DFT results

Ag3SbSn (No. 11) was studied in r²SCAN, where its interband ε2 (3 eV) equals 8.9 and its interband ε2 (5 eV) equals 4.8.